Calculated properties

compound; space group; method; result
hexagonal CsCdP; P63/mmc; HSE06; lowest optical phonon at the zone centre (negative if imaginary) 39.63 cm⁻¹
tetragonal AgCuZnSnTe4; I-4; PBEsol; "lowest optical phonon at the zone centre (negative if imaginary) 39.33 cm⁻¹; mean lattice thermal conductivity at 300 K 4.061 W/(m K); lattice thermal conductivity across the c axis at 300 K 4.220 W/(m K); lattice thermal conductivity along the c axis at 300 K 3.744 W/(m K); mean lattice thermal conductivity at 300 K with a single isotope of each element 4.107 W/(m K)"
cubic Ca3GaN; Pm-3m; r²SCAN; "lowest optical phonon at the zone centre (negative if imaginary) 107.8 cm⁻¹; electrons' mean free path at 300 K 4.946 nm"
orthorhombic LaPd2Al; Pmmn; PBEsol; "lowest optical phonon at the zone centre (negative if imaginary) 71.43 cm⁻¹; electron-phonon coupling constant λ 0.333; electrons' mean free path at 300 K 7.272 nm"